[r2SCAN meta-GGA] MgZrCuAg (F-43m), on the lattice of MgZrAuAg: electron-phonon coupling constant λ = 0.333, electrons' mean free path at 300 K = 7.192 nm
[r2SCAN meta-GGA] K3In2I5 (C2/m): electron effective mass = 0.60 electron masses
[DFT-LDA] Y2Tl2TeS3 (Cm) (remark: doubtful: it includes the strain energy of another functional's geometry): energy of mixing from YTlTe2 and YTlS2 in the R-3m structure = 14.99 meV/atom
[r²SCAN+rVV10] MoTiSe4 (P-6m2): formation energy = -0.9 eV per atom
[r²SCAN+D3(BJ)] SrGeAs2O8 (C2/m): electron effective mass = 0.45 electron masses
[r²SCAN+D3(BJ)-ATM+SOC] Na4H4TeSSe2 (Cm) (remark: doubtful): electron effective mass = 0.67 electron masses
[DFT (PBEsol)] MgNiO2 (Pmmm), ε_[001] = -4.5%, uniaxial: volume = 9 Å³ per atom
[HSE06 hybrid DFT] zinc monoselenide: calculated smallest direct gap = 2.366 eV; vs measured: band gap = 2.58 eV (298 K)
[DFT (PBEsol)] LuAlCO (P63mc): volume = 13 Å³ per atom
[DFT (PBEsol)] CaScPt2Ga2 (P-3m1): phonon-limited resistivity at 300 K = 25 μΩ cm
[MACE-MPA-0 (machine-learned potential)] Zr3Hf2NbN6 (P3m1): bulk modulus = 267 GPa
[r2SCAN meta-GGA] TiTaSi4 (F222): density of states within about 0.2 eV of the Fermi level = 0.246 states/eV per atom, Drude plasma energy (mean over directions) = 4.350 eV, resistivity times mean free path, ρλ (mean over directions) = 20.44 10⁻¹⁶ Ω m²
[PET-OMAD-S (machine-learned potential)] ordered Mg0.5Zn0.5Se (P3m1): elastic Debye temperature = 238.4 K
[HSE06 hybrid DFT] Sr2MgCu (P4mm), with the lattice vectors of Sr2MgAg (remark: doubtful): mean Fermi velocity = 5.661 10⁵ m/s
[DFT (PBEsol)] HgPb3S3Se (Pmmm) (remark: without LO-TO splitting): highest zone-center phonon = 200 cm⁻¹
[r²SCAN+D4] KNa2Au3SbP (R3m) (remark: doubtful: it includes the strain energy of another functional's geometry): formation energy = -0.5 eV per atom
[DFT-LDA] Zn6S2TeSe3 (P1), ε_[001] = +0.75%, uniaxial: calculated band gap = 1.3 eV
[PET-MAD-S 1.6 (machine-learned potential)] WPd2 (Immm): lowest optical phonon at the zone centre (negative if imaginary) = 119.4 cm⁻¹
[HSE06+D3] silicon ditelluride (Ibam): density = 4.300 g/cm³, mean distance to the nearest neighbour = 2.512 Å, lattice constant a = 6.767 Å, lattice constant c = 6.440 Å, mean distance from the Te site to its 2 nearest neighbours = 2.512 Å; vs measured: SiTe2 (CdI2 type, P-3m1): density = 4.39 g/cm³ (pycnometry)
[r2SCAN meta-GGA] Ni5Au (P4/mmm): lowest optical phonon at the zone centre (negative if imaginary) = 74.16 cm⁻¹
[AM05] Ti3MoSi2 (Cmmm): density of states within about 0.2 eV of the Fermi level = 0.844 states/eV per atom
[DFT (PBEsol)] LaIrCu (P-6m2): elastic Debye temperature = 184.0 K
[MS2] GaBNP (P3m1) (remark: doubtful: it includes the strain energy of another functional's geometry): formation energy = -0.1 eV per atom
[r²SCAN0] LiBa4AgC2O10 (I-42m): calculated band gap = 4.3 eV
[vdW-DF-C09] BaMgSbF (P4/nmm): volume = 25 Å³ per atom
[r2SCAN meta-GGA] NiPt5Cu4Ga2 (C2/m) (remark: without LO-TO splitting): highest zone-center phonon = 237 cm⁻¹
[DFT (PBEsol)] ZnIn3AsTe4 (P1), on the lattice of ZnIn3AsSe4: lowest optical phonon at the zone centre (negative if imaginary) = 51.85 cm⁻¹
[PBEsol+SOC] ScRu2Ga (Fm-3m): calculated band gap = 0.0 eV
[r²SCAN+D3(BJ)] Sb2SSeTe (P21/m): formation energy = -0.2 eV per atom
[HSE06 hybrid DFT] Cs2Nb2TeSSe4 (P1) (remark: doubtful): calculated band gap = 0.8 eV
[r2SCAN meta-GGA] In2Al3As3P2 (R3m), +1% (0001) biaxial strain: lowest optical phonon at the zone centre (negative if imaginary) = 43.72 cm⁻¹, mean electronic relative permittivity = 8.890, long-wavelength refractive index (mean over directions) = 2.982
[DD-r²SCANH] boron monoselenide (R-3m), -0.8% (0001) biaxial strain (remark: doubtful: the cell may not be fully relaxed): calculated band gap = 2.9 eV